GGA-PBEsol run on Cd6Se4TeS (C222) (remark: doubtful: it relaxed to a cell whose proportions differ from the given one's by over 8%) finished: formation energy = -0.53 eV/atom
PET-OMat-S (machine-learned potential) run on CaPdAs₂ (Cmcm) finished: formation energy = -0.73 eV/atom
r2SCAN+D3(BJ) run on Ca2SCl2 (R-3m) finished: formation energy = -2.67 eV/atom
SOGGA run on orthorhombic IrSi (remark: doubtful: it includes the strain energy of another functional's geometry) finished: formation energy = -0.77 eV/atom; vs experimental value: formation enthalpy -134 kJ/mol (298 K)
DFT-LDA run on Zn₂SiO₄ (I4̄2m) (remark: doubtful: it includes the strain energy of another functional's geometry) finished: formation energy = -2.32 eV/atom; vs experimental value: Zn2SiO4 (R-3): formation enthalpy -1636.7 kJ/mol (298 K)
r2SCAN+rVV10 run on BiSb3P4S4 (P1) finished: formation energy = -0.10 eV/atom
PET-OMAD-S (machine-learned potential) run on Y₅HfN₆ (C2/m) finished: formation energy = -1.93 eV/atom
r2SCAN+D3(BJ)-ATM run on Sc5As4Se (I4/m) finished: formation energy = -1.73 eV/atom